According to CAM-B3LYP, NaSbSeS (space group P2/m) has a median photon energy of the optical transitions of 6.624 eV. According to PBEsol, Sr4SSe3 (space group P2/c) has a volume per atom of 28.9 A^3/atom. At the PBEsol level, neutral V_Ge in Yb2SnGe2 (space group P4/mbm) (30-atom simulation cell) (remark: doubtful: the average over energy may be far from the value at the Fermi level itself, and can even change the other way) shows a near-Fermi-level density of states (DOS, window half-width ≈ 0.4 eV) of 4.263 states/eV per atom. At the HSE12 level, a (001)-oriented surface of chromium antimony trisulfide (space group Pnma) (d_slab = 18.8 Å) shows a highest spin magnetic moment among all atomic sites of 3.033 Bohr magnetons. At the PET-OMAD-S (machine-learned potential) level, neutral V_Rh in YRhBC (space group P4/nmm) (32-atom cell, μi = μi(pure element)) shows a formation energy E_f of 1.08 eV. According to PBEsol+DMFT, a (0001) film of Fe (about 8 Å thick, with Ni for the outermost Fe) has a largest lasting magnetic moment of any d shell in the paramagnetic regime of 1.623 Bohr magnetons and a max. instantaneous d moment of 2.282 Bohr magnetons. At the GLLB-SC level, Ga4Si2SeS (space group I-4) shows an average electron effective mass of 0.29 m₀. At the HSE06 level, Cl_Te in zinc-blende ZnTe (12.5% Cl substitution) shows a computed maximum gap around the Fermi energy of 1.251 eV and a computed E_gap (HOMO-LUMO) of 0.000 eV. As measured, undoped ZnTe (cubic, F-43m) has a band gap of 2.26 eV (300 K).